DFT results

* Sc4CoPdCu2 (R-3m): r2SCAN Sc 3d electron count per atom (filled states) 1.9, occupied Sc 3d band centre relative to EF -1.97 eV, Co 3d electron count per atom (filled states) 7.9, occupied Co 3d band centre relative to EF -1.95 eV, Pd 4d electron count per atom (filled states) 9.3, occupied Pd 4d band centre relative to EF -3.75 eV
* Ti10Ga6C (P-31m): r2SCAN C 2p electron count per atom (filled states) 3.4, occupied C 2p band centre relative to EF -3.39 eV
* Na4Ce2Br9 (P-3c1): r2SCAN+U Ce 5d electron count per atom (filled states) 1.5, Ce 4f electron count per atom (filled states) 1.4, band center ε_4f − E_VBM of occupied Ce states -0.92 eV, Br 4p electron count per atom (filled states) 5.5, band center ε_4p − E_VBM of occupied Br states -4.64 eV
* Sn3GeTe4 (P4/mmm): r2SCAN+rVV10 Sn 5s electron count per atom (filled states) 1.9, occupied Sn 5s band centre relative to EF -6.70 eV, Sn 5p electron count per atom (filled states) 2.0, Ge 4s electron count per atom (filled states) 1.9, occupied Ge 4s band centre relative to EF -8.01 eV, Ge 4p electron count per atom (filled states) 2.1
* ScCoIn5 (P4/mmm): r2SCAN In 5p electron count per atom (filled states) 2.1, occupied In 5p band centre relative to EF -3.61 eV
* La2ZnSe (Cmcm): r2SCAN+rVV10 Se 4p electron count per atom (filled states) 4.4, occupied Se 4p band centre relative to EF -4.30 eV
* Sr2Pt4In3 (Cmce): r2SCAN Pt 5d electron count per atom (filled states) 9.2, occupied Pt 5d band centre relative to EF -3.07 eV, In 5s electron count per atom (filled states) 1.3, occupied In 5s band centre relative to EF -6.09 eV, In 5p electron count per atom (filled states) 2.3, occupied In 5p band centre relative to EF -3.24 eV
* KLiSnF6 (P-31c): r2SCAN K 3p electron count per atom (filled states) 6.0, band center ε_3p − E_VBM of occupied K states -8.34 eV, Sn 5s electron count per atom (filled states) 0.5, band center ε_5s − E_VBM of occupied Sn states -4.65 eV, Sn 5p electron count per atom (filled states) 0.7, band center ε_5p − E_VBM of occupied Sn states -2.43 eV
* Y2AgZn2 (C2/m): r2SCAN Y 4d electron count per atom (filled states) 2.3, occupied Y 4d band centre relative to EF -1.65 eV, Ag 4d electron count per atom (filled states) 9.8, occupied Ag 4d band centre relative to EF -5.34 eV, Zn 3d electron count per atom (filled states) 9.9, occupied Zn 3d band centre relative to EF -7.31 eV
* Ni2BiTe (Pbcm): r2SCAN Ni 3d electron count per atom (filled states) 8.9, occupied Ni 3d band centre relative to EF -1.87 eV, Bi 6s electron count per atom (filled states) 1.9, occupied Bi 6s band centre relative to EF -11.25 eV, Bi 6p electron count per atom (filled states) 3.3, occupied Bi 6p band centre relative to EF -3.60 eV
* CsCrUO6 (P21/c): r2SCAN+U Cs 5p electron count per atom (filled states) 6.0, band center ε_5p − E_VBM of occupied Cs states -6.65 eV, Cr 3d electron count per atom (filled states) 3.9, band center ε_3d − E_VBM of occupied Cr states -3.97 eV, U 6d electron count per atom (filled states) 1.7, band center ε_6d − E_VBM of occupied U states -3.83 eV
* Sr6Si2NF (Fm-3m): r2SCAN+rVV10 Si 3p electron count per atom (filled states) 4.3, band center ε_3p − E_VBM of occupied Si states -1.24 eV, N 2p electron count per atom (filled states) 4.9, band center ε_2p − E_VBM of occupied N states -2.60 eV, F 2p electron count per atom (filled states) 5.7, band center ε_2p − E_VBM of occupied F states -8.53 eV
* ZrNi8Zn3 (P3m1): r2SCAN Zr 4d electron count per atom (filled states) 3.4, occupied Zr 4d band centre relative to EF -2.84 eV, Ni 3d electron count per atom (filled states) 8.9, occupied Ni 3d band centre relative to EF -2.07 eV, Zn 3d electron count per atom (filled states) 10, occupied Zn 3d band centre relative to EF -7.35 eV
* Li8Ti4O11 (P1): r2SCAN+U Ti 3d electron count per atom (filled states) 2.0, band center ε_3d − E_VBM of occupied Ti states -5.29 eV, O 2p electron count per atom (filled states) 5.1, band center ε_2p − E_VBM of occupied O states -4.99 eV
* BaHo2O4 (Pnma): r2SCAN Ba 5p electron count per atom (filled states) 5.9, band center ε_5p − E_VBM of occupied Ba states -10.64 eV, Ho 5d electron count per atom (filled states) 1.3, band center ε_5d − E_VBM of occupied Ho states -1.94 eV, O 2p electron count per atom (filled states) 5.1, band center ε_2p − E_VBM of occupied O states -1.33 eV
* UAuGe (P63/mmc): r2SCAN U 6d electron count per atom (filled states) 2.5, occupied U 6d band centre relative to EF -2.99 eV, U 5f electron count per atom (filled states) 3.0, occupied U 5f band centre relative to EF -0.60 eV, Au 5d electron count per atom (filled states) 9.4, occupied Au 5d band centre relative to EF -5.41 eV